Computed values

We ran r2SCAN+rVV10 on matlockite-type CaHBr (001) and found that its VBM depth below vacuum is 7.2 eV.

We ran DFT (r2SCAN) on trigonal Sr3MgTa2O9 (01-12) (P-3m1) and found that its VBM depth below vacuum is 5.8 eV.

When orthorhombic K2P2S6 (110) (Immm) is calculated with r2SCAN+rVV10, the VBM depth below vacuum is 5.5 eV.

When tetragonal NaCaYCdF8 (112) (I-4m2) is calculated with DFT (r2SCAN), the VBM depth below vacuum is 8.6 eV.

We ran r2SCAN+rVV10 on tetragonal ordered AlSb0.5As0.5 (112) (P-4m2) and found that its VBM depth below vacuum is 5.3 eV.

When monoclinic AgInI4 (11-1) (P2/c) is calculated with r2SCAN+rVV10, the VBM depth below vacuum is 6.2 eV.

We ran DFT (r2SCAN) on orthorhombic SrAl2SiO3N2 (001) (P212121) and found that its VBM depth below vacuum is 4.6 eV.

We ran r2SCAN+rVV10 on monoclinic K2TeBr6 (10-2) (P21/c) and found that its VBM depth below vacuum is 6.4 eV.